DFT results

We ran PBEsol on a dilute O solute in Ti3SiC2 (space group P63/mmc) and found that its solution energy of O on the C site is -4.60 eV, its solution energy of O on the C site at saturation is 0.15 eV and its ΔV per O-for-C substitution is -2.6 Å^3.
When a dilute O solute in Hf5Al2C3 (space group R-3m) is calculated with r2SCAN, the solution energy of O on the C site is -5.12 eV, the solution energy of O on the C site at saturation is 0.52 eV and the ΔV per O-for-C substitution is -3.7 Å^3.
When O in dilute solid solution in Al3Zr2C4 (space group #194) is calculated with r2SCAN, the solution energy of O on the C site is -3.88 eV, the solution energy of O on the C site at saturation is 1.54 eV and the ΔV per O-for-C substitution is -1.4 Å^3.
When O in dilute solid solution in Nb10C7 (space group #12) is calculated with r2SCAN, the solution energy of O on the C site is -3.68 eV, the solution energy of O on the C site at saturation is 0.48 eV and the ΔV per O-for-C substitution is -1.5 Å^3.